When Ce3Mn4Ge4 (space group Immm) is calculated with r²SCAN, the mass per unit volume is 6.96 g cm⁻³, the formation energy with respect to competing phases is 26 meV/atom, the E_coh is 4.27 eV atom⁻¹ and the DOS at E_F is 0.58 per eV per atom.

We ran r2SCAN+rVV10 on Ga2AlTe3 (space group C2/m) and found that its mass per unit volume is 4.92 g cm⁻³, its formation energy with respect to competing phases is 0 meV/atom and its E_coh is 3.32 eV atom⁻¹.

When Be7FeAl8Si8N24 (space group P1) is calculated with r²SCAN, the mass per unit volume is 3.37 g cm⁻³, the formation energy with respect to competing phases is 59 meV/atom and the E_coh is 5.79 eV atom⁻¹.

We ran r²SCAN on Sr3(BO3)2 (space group R-3c) and found that its mass per unit volume is 4.26 g cm⁻³, its formation energy with respect to competing phases is -80 meV/atom and its E_coh is 6.24 eV atom⁻¹.